Computed values

| Compound | Symmetry | Functional | Result |
|---|---|---|---|
| cubic Cs2LiLuI6 | Fm-3m | r2SCAN | ρ_calc 4.73 g/cm³; E_hull (compound itself excluded from the hull) 10 meV per atom; crystal binding energy relative to isolated atoms 3.12 eV per atom |
| orthorhombic Cu3Ru4O12 | Cmmm | r2SCAN | ρ_calc 6.22 g/cm³; E_hull (compound itself excluded from the hull) 85 meV per atom; crystal binding energy relative to isolated atoms 4.67 eV per atom |
| trigonal Sr13Cu2S5 | P3m1 | r2SCAN | ρ_calc 3.22 g/cm³; E_hull (compound itself excluded from the hull) 25 meV per atom; crystal binding energy relative to isolated atoms 3.52 eV per atom; electronic density of states at the Fermi level N(EF) 0.53 per eV per atom |
| hexagonal Zr3TaSe6 | P6322 | PBE | ρ_calc 6.76 g/cm³; E_hull (compound itself excluded from the hull) 31 meV per atom; crystal binding energy relative to isolated atoms 5.45 eV per atom; electronic density of states at the Fermi level N(EF) 0.46 per eV per atom |